- bixbyite In$_2$O$_3$ in #206, molybdenum-for-indium substitution next to a gallium-for-indium substitution, charge +1, spin 1, on the In site with 6 O at a mean 2.18 Å and the In site with 6 O at a mean 2.19 Å, about C1 symmetry, nucleus: In with 6 O at 2.12 to 2.25 Å, 3.32 Å from the atom with the most spin: DFT-HSE06 (remark: the isotropic part lacks core polarization) principal ¹¹⁵In hyperfine value (smallest in size) 110 MHz, principal ¹¹⁵In hyperfine value (middle in size) 110 MHz, principal ¹¹⁵In hyperfine value (largest in size) 115 MHz